Computed values

- LaSCl [P4/nmm]: HSE06@PBE computed E_gap 2.1 eV
- HfAl3B8 [P6/mmm]: optB88-vdW (remark: doubtful: it includes the strain energy of another functional's geometry) excess enthalpy over a mechanical mixture of P6/mmm HfB2 and P6/mmm AlB2 86.37 meV per atom
- MgCdZnTe3 [P3m1]: GGA-PBEsol elastic constant C13 27.98 GPa, elastic constant C33 71.48 GPa, elastic constant C44 12.86 GPa, ν_VRH 0.338, polycrystalline longitudinal sound velocity 3.488 km/s, polycrystalline shear wave velocity 1.725 km/s
- NbTaW2 [P4/mmm]: GGA-PBEsol density 16.19 g/cm³, average nearest-neighbor distance 2.775 angstrom, unit-cell parameter a 4.534 angstrom, unit-cell parameter c 3.200 angstrom, mean Nb-site bond distance (CN = 8) 2.775 angstrom
- AuCu3-type YPt3: r²SCAN computed E_gap 0.0 eV
- K8TeSe3 [Pm-3m]: PET-OMAD-S (machine-learned potential) polycrystalline shear wave velocity 1.811 km/s, Debye temperature from elastic constants 178.2 K
- MgZn2SSe2 [I-4m2]: PBE+D4 computed E_gap 1.8 eV
- tin(IV) oxide [I-42d]: GGA-PBEsol density 3.796 g/cm³, average nearest-neighbor distance 1.955 angstrom, unit-cell parameter a 5.791 angstrom, unit-cell parameter c 7.862 angstrom, mean Sn-site bond distance (CN = 4) 1.955 angstrom [observed: SnO2 (phase not stated): density = 6950 kg/m³ (tetragonal)]